Computed values

crystal	space group	case	functional	remark	result	experimental value
orthorhombic BaSBr	Immm, #71	-	WC	doubtful: it includes the strain energy of another functional's geometry	ΔH_f -1.90 eV atom⁻¹	-
orthorhombic Mg2Cd2S3Te	Cmmm, #65	-	PET-OMat-S (machine-learned potential)	without LO-TO splitting	top zone-centre optical mode 249 cm-1	-
Mo	Im-3m	+1% uniaxial strain along [110]	PBEsol	-	room-temperature resistivity 5.3 μΩ cm	unstrained Mo (Im-3m): resistivity = 5.17 μΩ cm (273 K)
rhombohedral Sc2GaAl3	R-3m, #166	-	r²SCAN	-	lowest q = 0 optical phonon frequency ν_opt (minus sign if imaginary) 121.2 cm-1	-
trigonal BaMgAsH	P3m1, #156	-	r²SCAN	-	volume 22.5 Å3/atom	-
monoclinic CaMgSe2	C2/m, #12	-	r²SCAN	-	D_calc 3.296 g/cc; mean nearest-neighbor separation 2.680 Å; unit-cell edge length a 14.15 Å; unit-cell edge length b 4.665 Å; lattice constant c 8.405 Å; β (conventional cell) 126.2 deg	-
orthorhombic Zr5In	Cmmm, #65	-	LDA	-	volume 21.3 Å3/atom	-
CsRbCa2Sb2	P4mm	-	MACE-MPA-0 (machine-learned potential)	-	C44 7.94 GPa; Poisson's ratio (Hill) 0.268; longitudinal wave speed c_L in a polycrystal 3.027 km s⁻¹; isotropic aggregate V_S 1.705 km s⁻¹; Debye temperature (elastic) 162.9 K	-